| Formula | Space group | Functional | Result | observed |
|---|---|---|---|---|
| (Se<sub>3</sub>S<sub>3</sub>)(Cl<sub>2</sub>)<sub>3</sub> | P1 | r2SCAN+D4 | mass density 2.27 g/cm3; energy relative to the most stable decomposition products 260 meV per atom | - |
| cobalt ludwigite (Co<sub>3</sub>O<sub>2</sub>(BO<sub>3</sub>)) | - | r2SCAN+rVV10 | mass density 5.50 g/cm3; energy relative to the most stable decomposition products 53 meV per atom; energy of cohesion 5.59 eV/atom | - |
| CuTaS<sub>3</sub> | Pnma | r2SCAN+rVV10 | mass density 5.82 g/cm3; energy of cohesion 5.26 eV/atom | - |
| Ba<sub>2</sub>NiF<sub>6</sub> | I4/mmm | DFT-r2SCAN | mass density 5.56 g/cm3; energy relative to the most stable decomposition products -3 meV per atom; energy of cohesion 5.11 eV/atom | - |
| K<sub>2</sub>AgHgCl<sub>6</sub> | P2<sub>1</sub>/c | r2SCAN+rVV10 | mass density 3.74 g/cm3; energy relative to the most stable decomposition products 14 meV per atom; energy of cohesion 2.74 eV/atom | - |
| KCuI4 | Cmcm | r2SCAN+rVV10 | mass density 4.54 g/cm3; energy relative to the most stable decomposition products 81 meV per atom; energy of cohesion 2.39 eV/atom | - |
| Cs2Po | Pnma | r2SCAN+rVV10 | mass density 5.15 g/cm3; energy of cohesion 2.47 eV/atom | - |
| BaGdMoO<sub>4</sub> | Cmcm | r2SCAN+U | mass density 7.27 g/cm3 | - |
| MnF<sub>3</sub> | P2<sub>1</sub>/c | r2SCAN+U | mass density 3.58 g/cm3; energy relative to the most stable decomposition products -80 meV per atom | MnF3 (triclinic, distorted rhombohedral, P-1): density 3.66 g/cm³ (powder, X-ray diffraction) |
| NaZn<sub>4</sub>Sb<sub>3</sub> | P4/mmm | DFT-PBE | mass density 5.23 g/cm3; energy relative to the most stable decomposition products 64 meV per atom; energy of cohesion 1.77 eV/atom; D(E<sub>F</sub>) 0.23 per eV per atom | - |
| Cu<sub>2</sub>Fe<sub>4</sub>S<sub>7</sub> | C2 | DFT-r2SCAN | mass density 3.84 g/cm3; energy relative to the most stable decomposition products 18 meV per atom; energy of cohesion 4.15 eV/atom | - |
| ordered CuI<sub>0.25</sub>Br<sub>0.5</sub>Cl<sub>0.25</sub> | Pm | r2SCAN+rVV10 | mass density 5.34 g/cm3; energy of cohesion 3.11 eV/atom | - |
| CrSbSe<sub>3</sub> | Pnma | r2SCAN+rVV10 | mass density 5.80 g/cm3; energy relative to the most stable decomposition products -24 meV per atom; energy of cohesion 3.52 eV/atom | - |
| Tl<sub>2</sub>PbMo<sub>2</sub>O<sub>8</sub> | R-3m | DFT-r2SCAN | mass density 6.81 g/cm3; energy relative to the most stable decomposition products 25 meV per atom; energy of cohesion 4.94 eV/atom | - |
| ZnMoO<sub>4</sub> | I-4 | r2SCAN+U | mass density 2.49 g/cm3 | ZnMoO4 (P-1): density 4.34 g/cm³ |
| MgAl2Se4 | I-4 | DFT-PBE | mass density 3.57 g/cm3; energy relative to the most stable decomposition products -15 meV per atom; energy of cohesion 3.68 eV/atom | - |